First-principles data

revTPSS gives In substituting for Al in orthorhombic AgAlO2 (substituted fraction x = 1/8) (remark: doubtful: it includes the strain energy of another functional's geometry) an energy of substitution of 4.74 eV.
HSE06+D3(BJ) gives monoclinic AlTaSe4 in P2/m a theoretical E_gap of 0.00 eV.
LDA gives Pb substituting for Bi in tetragonal Sc5SnBi4 in I4/m (substituted fraction x = 1/12) a DOS within ~0.4 eV of EF of 0.440 states/eV per atom.
PBEsol predicts that neutral antisite Pd on the Ta sublattice in tetragonal Ta2VPd9 in P4/mmm (24-atom supercell, referenced to the pure elements) (remark: not the ground state) has an energy of formation of 0.18 eV.